With r2SCAN, against HSE06's band edges, we obtain for Te on I's site in LiCuI2 [I-42d] an acceptor energy level E_A measured from the top of the valence band of 1.40 eV, a trap depth of the deepest defect level, relative to the nearest band edge of 1.40 eV, an acceptor PL peak energy of 2.14 eV and a classical energy barrier to non-radiative capture at the defect of 6.24 eV.
With r2SCAN, against HSE06's band edges, we obtain for the point defect Ga_Ge in HgZnGe2O6 [C2/c, no. 15] an acceptor energy level E_A measured from the top of the valence band of 1.01 eV and a trap depth of the deepest defect level, relative to the nearest band edge of 1.01 eV.
With r2SCAN, against HSE06's band edges, we obtain for the point defect N_O in SnTa2O6 [C2/c, no. 15] an acceptor energy level E_A measured from the top of the valence band of 0.78 eV and a N defect level depth (deepest level) of 0.78 eV.
With r2SCAN, against HSE06's band edges, we obtain for the point defect H_i in β-MgMoO4 an acceptor energy level E_A measured from the top of the valence band of 4.73 eV and an E_f(H_i⁺) at the VBM referenced to H2(g) of -2.17 eV.